Calculated properties

Task: estimate the DFT (PBEsol) result for the (0 1 0) surface plane of ordered Sc<sub>0.75</sub>Al<sub>0.25</sub>N in C2/m (7.7 Å film).
Answer: VBM depth below vacuum 3.50 eV

Q: What does AM05 give for the (1 0 0) surface plane of PtPdGe<sub>2</sub> in Pmn2<sub>1</sub> (7.3 Å film)?
A: The near-Fermi-level density of states (DOS, window half-width ≈ 0.2 eV) is 0.427 states/eV per atom.